According to GGA-PBEsol, tetragonal Zr-Ru-Co compound Zr₅RuCo₄ (P4/mmm, tetragonal) has a volume of 15.7 Å³/atom.
At the CHGNet 0.3.0 (machine-learned potential) level, trigonal uranium bismuth oxide UBi₂O₆ (P-3m1, trigonal) shows a volume of 14.4 Å³/atom.